First-principles data

Within DFT (PBEsol), the (11$\bar{2}$0) facet of TiMoC$_2$ in R$\bar{3}$m (9.1 Å thin film) is found to have a density of states within about 0.2 eV of the Fermi level of 0.425 states/eV per atom. The (010) facet of LiAuAsCl in Pmmn (7.1 Å thin film) was studied in DFT (PBEsol) (remark: doubtful), where its density of states within about 0.2 eV of the Fermi level equals 0.291 states/eV per atom.